Simulation summary

When zinc bismuth tin oxide (ZnBi₂SnO₆) [R3] is calculated with r2SCAN, the E_f is -1.49 eV atom⁻¹.
When AgAuBa₂Lu₂Se₂Te₄ [Amm2] is calculated with PET-OMAD-S (machine-learned potential), the E_f is -1.20 eV atom⁻¹.
We ran HSE06 on cesium tantalum oxide (CsTaO₃) [Cmmm] and found that its E_f is -2.52 eV atom⁻¹.
When Ti₅In intermetallic [P4/mmm] is calculated with HSE06 (remark: doubtful: it includes the strain energy of another functional's geometry), the E_f is -0.02 eV atom⁻¹.
When L11 PtCu [R-3m] is calculated with optB88-vdW, the E_f is -0.16 eV atom⁻¹.
When MnCo₅Pt₂ intermetallic [I4/mmm] is calculated with PBEsol, the E_f is -0.04 eV atom⁻¹.
We ran PBEsol on strontium tungsten fluoride (SrWF₆) [P312] and found that its E_f is -2.84 eV atom⁻¹.
We ran LDA on Mg₄S₂SeTe [Cm] (remark: doubtful: it includes the strain energy of another functional's geometry) and found that its E_f is -1.24 eV atom⁻¹.